First-principles data

Zr₃Nb₂N₅(110) [C2/m], thickness t = 12.0 Å
functional: WC
remark: doubtful: it includes the strain energy of another functional's geometry
surface energy: 2.63 J/m²

ordered PbSe₀.₄Te₀.₆(100) [Immm], thickness t = 8.9 Å
functional: r2SCAN+rVV10
remark: doubtful: the cells may differ in a second way, such as a distortion that only some of them made, so their differences needn't come from the stated change
surface energy: 0.42 J/m²

Ca₃Al₂Ge₄(010) [C2/m], thickness t = 4.1 Å
functional: DFT-PBEsol
surface energy: 0.98 J/m²

MoAs2 [Cmc21], (010) surface, 11.7 Å film
functional: DFT (r2SCAN)
surface energy: 1.04 J/m²

Ba₅Sr₄Mg(101) [P4/mmm], thickness t = 12.9 Å
functional: hybrid DFT (HSE06)
remark: doubtful: it includes the strain energy of another functional's geometry
surface energy: 0.41 J/m²

PbCd₂STe₂(112̄0) [P3m1], thickness t = 11.7 Å
functional: DFT-PBEsol
surface energy: 0.22 J/m²

MnFe₃Co₃(112̄0) [R3m], thickness t = 6.1 Å
functional: MEAM (force field)
surface energy: 2.11 J/m²

Ca₂ScOsO₆(010) [P2₁/c], thickness t = 11.2 Å
functional: DFT-PBEsol
remark: not the ground state
surface energy: 1.49 J/m²

InGa₄NAs₄(112̄0) [R3m], thickness t = 5.9 Å
functional: r2SCAN+D3(BJ)
surface energy: 0.89 J/m²

Al₂AsBi(110) [I4̄2d], thickness t = 4.3 Å
functional: DFT-PBEsol
surface energy: 0.50 J/m²

Rh5Ni [P4/mmm], (110) surface, 5.7 Å film
functional: DFT-PBEsol
surface energy: 2.74 J/m²

MgCu₂Se₂(112̄0) [R3̄m], thickness t = 7.8 Å
functional: hybrid DFT (HSE06)
surface energy: 0.44 J/m²

ordered ZnSe₀.₅Te₀.₅(110) [I4̄2d], thickness t = 18.6 Å
functional: PET-OMat-S (machine-learned potential)
surface energy: 0.25 J/m²

Ru₂Ni₃Cu₂(112̄0) [R3̄m], thickness t = 6.5 Å
functional: DFT-PBEsol
surface energy: 2.48 J/m²

Ag7Cu3 [P4mm], (110) surface, 8.0 Å film
functional: PET-OMAD-S (machine-learned potential)
surface energy: 1.26 J/m²

Rb2Cu2ZrS4 [C2/m], (010) surface, 3.8 Å film
functional: SevenNet-l3i5 (machine-learned potential)
surface energy: 0.17 J/m²

CuGaOS(001) [P2₁/c], thickness t = 14.7 Å
functional: rev-vdW-DF2
remark: doubtful: it includes the strain energy of another functional's geometry
surface energy: 0.70 J/m²

Sr2Ag6In [P-3m1], (10-10) surface, 15.9 Å film
functional: DFT-PBEsol
surface energy: 0.72 J/m²

Ca₂Pd₄InSn(101̄0) [P3̄m1], thickness t = 3.9 Å
functional: r2SCAN+SOC
surface energy: 1.23 J/m²

CsIBr2 [R-3m], (11-20) surface, 16.1 Å film
functional: r2SCAN+SOC
remark: doubtful: it includes the strain energy of another functional's geometry
surface energy: 0.09 J/m²

MoRu₂Ni(100) [Imm2], thickness t = 5.4 Å
functional: hybrid DFT (HSE06)
remark: doubtful: it includes the strain energy of another functional's geometry
surface energy: 2.84 J/m²

La2Sc4Ge3O2 [I4/mmm], (101) surface, 4.2 Å film
functional: MACE-MPA-0 (machine-learned potential)
surface energy: 1.03 J/m²

Co2PtNi2 [C2/m], (001) surface, 8.1 Å film
functional: PET-OMat-S (machine-learned potential)
surface energy: 2.49 J/m²

Li₂CuSn₂(101) [I4₁/amd], thickness t = 8.6 Å
functional: PET-OMat-S (machine-learned potential)
surface energy: 0.68 J/m²

CaPb(110) [P4/mmm], thickness t = 5.0 Å
functional: DFT (r2SCAN)
surface energy: 0.49 J/m²

Ca₂PtAu(010) [P2₁/m], thickness t = 4.4 Å
functional: SevenNet-l3i5 (machine-learned potential)
surface energy: 0.60 J/m²

Mg₂Zr₂Zn(101) [I4/mmm], thickness t = 9.3 Å
functional: PET-OMat-S (machine-learned potential)
surface energy: 1.36 J/m²

In2CrTeO8 [Cmmm], (010) surface, 6.9 Å film
functional: MS0
remark: doubtful: it includes the strain energy of another functional's geometry
surface energy: 0.50 J/m²

Ca2PbBr6 [P-31m], (10-10) surface, 12.6 Å film
functional: DFT (r2SCAN)
surface energy: 0.35 J/m²

BaRuIrGe₂(100) [I4̄m2], thickness t = 4.3 Å
functional: vdW-DF2
remark: doubtful: it includes the strain energy of another functional's geometry
surface energy: 1.10 J/m²

Ba5SSe4 [Immm], (100) surface, 9.2 Å film
functional: DFT (LDA)
remark: doubtful: it includes the strain energy of another functional's geometry
surface energy: 0.71 J/m²

Au₂Pd₃Sn₂(001) [C2/m], thickness t = 13.0 Å
functional: SOGGA
remark: doubtful: it includes the strain energy of another functional's geometry
surface energy: 1.10 J/m²